Calculated properties

formula, theory, remark, electron barrier height [eV], hole barrier height [eV]
film of cubic ZrN (100) on cubic Rb2PtCl6 (100), r²SCAN+rVV10 with HSE06 band edges, this method failed a lab check: a barrier's change between two metals on one substrate, 0.944, 2.07
film of hexagonal WC (10-10) on orthorhombic LaYO3 (100), r²SCAN+rVV10 with HSE06 band edges, this method failed a lab check: a barrier's change between two metals on one substrate, 2.96, 3.39
film of trigonal TiTe2 (0001) on tetragonal La2Pd2O5 (100), r²SCAN+rVV10 with HSE06 band edges, this method failed a lab check: a barrier's change between two metals on one substrate, 0.809, 2.05
film of δ-Ni2Si (001) on half-Heusler YNiSb (110), r²SCAN+rVV10 with HSE06 band edges, this method failed a lab check: a barrier's change between two metals on one substrate, 0.210, 0.190